DFT-HSE06 predicts that Cs2LiAu3F12 (R-3) has a computed direct band gap of 4.65 eV, a computed E_g (with SOC) of 4.52 eV and a computed direct band gap with SOC of 4.56 eV.
DFT-HSE06 gives Er2MgS4 (Fd-3m) (remark: 4f levels left out) a computed direct band gap of 2.80 eV.
DFT-HSE06 gives MgCr2(PO4)2 (P-1) a computed direct band gap of 3.79 eV.
DFT-HSE06 predicts that tetragonal scheelite BiVO4 has a computed direct band gap of 3.37 eV, a computed E_g (with SOC) of 3.09 eV and a computed direct band gap with SOC of 3.18 eV.
DFT-HSE06 predicts that TlF (P4/nmm) has a computed direct band gap of 3.85 eV, a computed E_g (with SOC) of 3.46 eV and a computed direct band gap with SOC of 3.70 eV.
DFT-HSE06 predicts that Ag2HgGeTe3Se (Cm) has a computed direct band gap of 0.52 eV, a computed E_g (with SOC) of 0.36 eV and a computed direct band gap with SOC of 0.36 eV.
DFT-HSE06 predicts that Na2Pd(NO3)4 (P21/c) has a computed direct band gap of 3.93 eV and a computed E_g (with SOC) of 3.91 eV.
DFT-HSE06 gives C12H8FN2O2V (P-1) a computed direct band gap of 3.56 eV and a computed E_g (with SOC) of 3.46 eV.
DFT-HSE06 gives LiUI6 (C2) a computed direct band gap of 1.69 eV.
GW (G0W0 from r2SCAN) gives Mg3MoN4 (C2/m) a computed direct band gap of 3.61 eV, a Z(VBM) of 0.75, a quasiparticle weight at the conduction band minimum of 0.78, a computed E_g (with SOC) of 3.14 eV and a computed direct band gap with SOC of 3.61 eV.
DFT-HSE06 predicts that MgZnSe2 (Pmn21) has a computed direct band gap of 3.01 eV, a computed E_g (with SOC) of 2.88 eV and a computed direct band gap with SOC of 2.88 eV.
r2SCAN+rVV10 gives Cs2SrU3S8 (R3m) a computed direct band gap of 0.40 eV and a computed E_g (with SOC) of 0.35 eV.